Simulation summary

Q: What does PBEsol give for the (Cᵢ–V(Al)) defect complex in zirconium trialuminide (Al₃Zr) (space group I4/mmm) (vacancy on the 4e Al site, in a hole beside the vacant site, D023 structure) (remark: not checked against measurements)?
A: The formation energy relative to that of off-center C on Al's site, at the 4e Al site is -0.34 eV, the formation energy relative to that of C's most stable site (extreme Al-rich limit, where a native defect costs no energy) is 1.80 eV, the formation energy relative to that of C's most stable site (extreme Zr-rich limit, where a native defect costs no energy) is 0.93 eV and the formation energy relative to that of C's most stable site (chemical potentials midway between their two extremes) is 1.36 eV.